PBEsol + Boltzmann transport run on C adatom on fcc Ir(100), one per surface cell, surface unit cell of area 118 Å² (remark: the same calculation in r2SCAN missed its lab check) finished: drift-momentum loss fraction 1 − p on electron scattering (specular = 0) = 0.418, surface-scattering contribution to the resistivity–thickness product per surface, thick-film limit = 3.07 μΩ cm nm, cross section for diffuse scattering per defect = 18.4 Å², added resistivity × thickness versus the clean surface, scaled to one defect per nm² = 1.35 μΩ cm nm
r2SCAN+rVV10//PBE0-D3(BJ) run on gas-phase reaction SiH3N(CH3)2 → HN(CH3)2 + SiH2 (remark: not checked against measurements) finished: reaction enthalpy ΔrH at T = 298 K = 292.8 kJ mol⁻¹
DFT (LDA) run on an antiparallel bilayer of HfS2 in AbC CbA stacking, at +2% biaxial strain, sites lettered from the bottom, anions in capitals (remark: not checked against measurements) finished: relative energy ΔE (reference: AbC AcB stacking) = 46.98 meV per unit cell, interlayer distance between facing atomic planes = 3.388 angstrom
r2SCAN+rVV10 run on EtOH adsorbed on Mo(110), with half a layer of O in threefold hollows (2×1), coverage 0.89 per nm², intact finished: surface distortion energy = 0.10 eV, distortion energy of the adsorbate, E_dist,ads = 0.06 eV, adsorbate-surface interaction energy E_int at the adsorbed geometry = -1.28 eV, change in nonlocal dispersion energy on adsorption = -0.33 eV
HISS run on H_i in amorphous InGaZnO4 generated with a cooling rate of 270 K/ps, simulation cell of 168 atoms, sample ID 2, Fermi level at the conduction band bottom, energies vs. ½H2 (remark: a learned potential made the glass; not checked against measurements; includes a lasting rearrangement of the glass) finished: defect formation energy at the lowest-energy site (q = -1, OH beside two trapped electrons) = -0.35 eV
HSE06 on r2SCAN geometries run on a-InGaZnO (In:Ga:Zn = 3:1:1), O atom (neighbours In at 2.04 Å (which has 4 O), In at 2.20 Å (5 O), In at 2.36 Å (5 O), In at 2.47 Å (6 O); 2.14 Å from the defect) at an O vacancy (charge +1; the missing O was bonded to 2 In and 1 Ga; nearest metals In at 1.7 Å, Ga at 2.0 Å, In at 2.3 Å, In at 3.0 Å and In at 3.4 Å) (remark: not checked against measurements; a learned potential made the glass; it may ionize in a larger cell; this form is never the stable one in HSE06) finished: A_iso(¹⁷O) = -70.8 MHz, smallest-magnitude principal value of the ¹⁷O hyperfine tensor = -62.1 MHz, principal ¹⁷O hyperfine coupling constant of intermediate magnitude = -62.3 MHz, principal ¹⁷O hyperfine coupling constant of largest magnitude = -88.0 MHz
PBE0-D3(BJ)//ωB97X-D3(BJ) run on gas-phase electron-impact dissociative ionization IrOF + e⁻ → F⁺ + IrO + 2e⁻ (remark: not checked against measurements; a ground state's spin is unsure) finished: thermodynamic energy threshold E_thr at 0 K = 22.43 eV
scalar-relativistic Hartree-Fock run on isolated neutral Ar–Sr diatomic system, lowest state found, E(AB) − E(A) − E(B) (remark: not checked against measurements) finished: interaction energy ΔE_int at 3.25 Å = 0.347 eV, interaction energy ΔE_int at 3.5 Å = 0.246 eV, interaction energy ΔE_int at 3.75 Å = 0.172 eV, interaction energy ΔE_int at 4 Å = 0.118 eV